Within PBE+rVV10L, a freestanding sheet of Bi2Te2S is found to have an electron affinity of 4.61 eV. A freestanding sheet of SnSSe (+1.5% uniaxial strain in its plane, at right angles to a shortest lattice vector) was studied in HSE06@PBE, where its electron affinity equals 5.20 eV. Within LDA, a freestanding sheet of Ge4SSeTe2 is found to have an electron affinity of 3.95 eV. A sheet of MnBi2S4 was studied in PBEsol, where its electron affinity equals 4.69 eV. A freestanding sheet of CuF2 was studied in PBEsol, where its electron affinity equals 6.83 eV. Within revPBE, a freestanding sheet of Ti2S3Se (+2% uniaxial strain along a shortest lattice vector, other dimensions held) is found to have an electron affinity of 5.72 eV. A freestanding sheet of Hf2S3Se was studied in r2SCAN, where its electron affinity equals 5.11 eV. A sheet of InI was studied in PBE, where its electron affinity equals 2.74 eV. A freestanding sheet of MoSSe (+1.5% biaxial strain in its plane) was studied in HSE06@PBE (remark: doubtful), where its electron affinity equals 3.78 eV. A sheet of SnTe was studied in LDA, where its electron affinity equals 3.61 eV. A freestanding sheet of GeSe was studied in PBEsol, where its electron affinity equals 3.44 eV. A sheet of HfNBr (+1% biaxial strain in its plane) was studied in revTPSS, where its electron affinity equals 4.16 eV. A freestanding sheet of SnTiS4 was studied in HSE06 (remark: doubtful: the step to a band edge, which was taken from another method's bands, may not hold here), where its electron affinity equals 6.07 eV. A freestanding sheet of VSeTe (on the lattice of MoSeTe) was studied in PBE (remark: doubtful), where its electron affinity equals 5.23 eV. A sheet of Mo2S3Se (-0.75% uniaxial strain along a shortest lattice vector) was studied in PBE (remark: doubtful), where its electron affinity equals 3.90 eV. A freestanding sheet of CrSBr was studied in r2SCAN, where its electron affinity equals 5.56 eV. Within LDA, a sheet of Ga2TeSe (remark: doubtful) is found to have an electron affinity of 4.58 eV. A sheet of GeO was studied in HSE06@PBE, where its electron affinity equals 2.32 eV. A sheet of GeSn3O4 was studied in r2SCAN+D3(BJ) (remark: doubtful), where its electron affinity equals 2.79 eV. A freestanding sheet of WTe2 was studied in PBE, where its electron affinity equals 3.62 eV. Within PBEsol, a freestanding sheet of InS is found to have an electron affinity of 4.69 eV. A freestanding sheet of BiSbTe3 was studied in HSE06@PBE, where its electron affinity equals 4.08 eV. A freestanding sheet of CdSeMoO6 (+1.5% biaxial strain in its plane) was studied in PBEsol, where its electron affinity equals 5.13 eV. Within PBEsol, a sheet of ZnHgBr4 (+3.6% biaxial strain in its plane) is found to have an electron affinity of 4.83 eV. Within HSE06@PBE, a freestanding sheet of PbSe (+1.2% biaxial strain in its plane) is found to have an electron affinity of 3.09 eV. A sheet of SnPbBi4Te8 was studied in HSE06@PBE (remark: doubtful), where its electron affinity equals 5.06 eV. Within WC, a freestanding sheet of ZrSSe is found to have an electron affinity of 5.19 eV. Within r2SCAN, a sheet of W3MoS7Te (-2.4% biaxial strain in its plane) (remark: doubtful) is found to have an electron affinity of 3.49 eV. A freestanding sheet of SnO was studied in LDA, where its electron affinity equals 2.79 eV. Within LDA, a freestanding sheet of MoSeTe (+1.5% biaxial strain in its plane) (remark: doubtful) is found to have an electron affinity of 4.52 eV. Within LDA, a freestanding sheet of MoTe2 is found to have an electron affinity of 3.94 eV. Within revPBE+D3, a sheet of As2Se3 is found to have an electron affinity of 4.43 eV.